Computed values

Cs5BiO [Immm] by r2SCAN+rVV10 => ρ 4.91 g/cm³, energy above the convex hull of competing phases 7 meV per atom, crystal binding energy relative to isolated atoms 2.13 eV/atom